{"compound": "ZrVWSi6", "space_group": "No. 42", "method": "LDA", "V/N [Å³ per atom]": 13.9}
{"compound": "CdInAsS", "space_group": "R3m", "method": "r²SCAN", "average electron effective mass [mₑ]": 0.06}